Formula & Space group & System & Theory & Density of states within about 0.2 eV of the Fermi level [states/eV per atom] & Energy relative to the unstrained cell [meV/atom] & Uniaxial stress, positive in tension [GPa] \\
\hline
Al$_{4}$Ni$_{2}$TaTi & Pmm2 & -1% [001] uniaxial strain & optPBE-vdW & 0.753 & 0.872 & -1.674 \\